Simulation summary

formula  space group  method  remark  result
Ti6ZnBi  Pm-3  r2SCAN  -  C11 188 GPa; C12 60.4 GPa; C44 44.6 GPa
Ba2CuWO6  C2/m  r2SCAN  -  C46 -5.4 GPa
TiNiAg  I4mm  r2SCAN  -  C11 203 GPa; C12 155 GPa; C13 110 GPa; C33 204 GPa; C44 74.9 GPa; C66 107 GPa
FeNi4Cu2  C2/m  r2SCAN  -  C44 126 GPa; C55 72.4 GPa; C66 122 GPa; C15 -31.6 GPa; C25 -4.3 GPa; C35 33.7 GPa
Au2SeBr3  P-1  r2SCAN+rVV10  -  C44 7.5 GPa; C55 11.5 GPa; C66 14.5 GPa; C14 -1.5 GPa; C15 4.5 GPa; C16 -10.5 GPa
Ca8ZnAl2  C2/m  r2SCAN  -  C46 0.6 GPa
SiSe2  I-42d  r2SCAN+rVV10  -  C11 53.0 GPa; C12 -0.5 GPa; C13 27.8 GPa; C33 46.5 GPa; C44 33.5 GPa; C66 14.1 GPa
Hg2SnS2Br2  P21/c  r2SCAN+rVV10  -  C44 9.1 GPa; C55 11.9 GPa; C66 13.1 GPa; C15 0.3 GPa; C25 0.1 GPa; C35 1.2 GPa
BaWS4  P21/c  r2SCAN+rVV10  -  C46 -3.9 GPa
NaNpN2  C2/m  r2SCAN  -  C11 262 GPa; C12 92.3 GPa; C13 28.9 GPa; C22 167 GPa; C23 26.4 GPa; C33 102 GPa
cubic Na3AlH6  -  r2SCAN  -  C11 65.7 GPa; C12 15.8 GPa; C44 12.0 GPa
ScHfGa3  Cmcm  r2SCAN  -  C11 118 GPa; C12 67.4 GPa; C13 95.2 GPa; C22 224 GPa; C23 54.8 GPa; C33 197 GPa
Pr21Fe8C12Bi7  Fm-3m  r2SCAN  -  C11 121 GPa; C12 40.1 GPa; C44 47.9 GPa
Bi3SbS6  P21/m  r2SCAN+rVV10  -  C11 57.5 GPa; C12 23.7 GPa; C13 21.5 GPa; C22 89.3 GPa; C23 18.5 GPa; C33 42.8 GPa
Pd6PtIn  C2/m  r2SCAN  -  C11 257 GPa; C12 169 GPa; C13 126 GPa; C22 224 GPa; C23 158 GPa; C33 262 GPa
BaCoP  Cmce  r2SCAN  -  C11 89.8 GPa; C12 30.3 GPa; C13 29.4 GPa; C22 159 GPa; C23 56.8 GPa; C33 159 GPa
YAl3N4  Cm  r2SCAN  -  C44 47.1 GPa; C55 43.6 GPa; C66 75.6 GPa; C15 -6.3 GPa; C25 -1.7 GPa; C35 -0.6 GPa
Y2Pt3CuSi4  P-4m2  r2SCAN  -  C11 238 GPa; C12 87.1 GPa; C13 135 GPa; C33 230 GPa; C44 70.3 GPa; C66 43.1 GPa
Ca4Ni2RhC5  C2/m  r2SCAN  -  C46 1.9 GPa
Ru6ZnSi5  Immm  r2SCAN  -  C44 85.6 GPa; C55 168 GPa; C66 94.8 GPa
Cu3GaS4  I-42m  r2SCAN  -  C11 105 GPa; C12 81.1 GPa; C13 76.8 GPa; C33 115 GPa; C44 39.4 GPa; C66 40.1 GPa
BiNbO4  P-1  r2SCAN  -  C44 37.0 GPa; C55 64.9 GPa; C66 55.0 GPa; C14 -9.0 GPa; C15 -12.5 GPa; C16 17.4 GPa
CdC10N2H8I2  Cmmm  r2SCAN+rVV10  elastically unstable  C11 109 GPa; C12 5.1 GPa; C13 9.9 GPa; C22 22.7 GPa; C23 8.1 GPa; C33 22.0 GPa
MgV2Ga4  I4/mmm  r2SCAN  -  C11 154 GPa; C12 100 GPa; C13 54.0 GPa; C33 175 GPa; C44 75.0 GPa; C66 94.3 GPa